crystal, symmetry, system, method, remark, concentration of defects at which the phonon thermal conductivity at room temperature falls by 10% [cm⁻³], concentration of defects at which the phonon thermal conductivity at room temperature falls by 50% [cm⁻³]
AlN, -, "Hᵢ, charge state -1, free-carrier scattering neglected, directionally averaged", HSE06 (partly with r2SCAN force constants) + T-matrix and Boltzmann transport, the same calculation in r2SCAN missed its lab check on dopants that give free carriers; the defect's scattering is probably a little low, 3.3e+19, 4.6e+20
4H-SiC, P63mc, "Mn on C's site, 4H polytype, quasi-cubic (k) C site, charge +2, 3 unpaired electrons, Mn relaxed off the site, like an interstitial beside a vacancy, no free-carrier scattering, averaged over directions", HSE06 (partly with r2SCAN force constants) + T-matrix and Boltzmann transport, "the same calculation in r2SCAN missed its lab check on dopants that give free carriers; the defect's scattering is probably a little low; leaves out scattering by the defect's spin or reorientation; from a small supercell, whose images affect the defect strongly", 1.5e+18, 2.8e+19
wurtzite BeO, P63mc, "N on O's site, neutral, 1 unpaired electron, averaged over directions", HSE06 (partly with r2SCAN force constants) + T-matrix and Boltzmann transport, the same calculation in r2SCAN missed its lab check; leaves out scattering by the defect's spin or reorientation, 1.2e+19, 1.5e+20
diamond cubic Si, Fd-3m, "In on Si's site, charge -1, no free-carrier scattering", HSE06 (partly with r2SCAN force constants) + T-matrix and Boltzmann transport, the same calculation in r2SCAN missed its lab check on dopants that give free carriers, 2.8e+18, 6.9e+19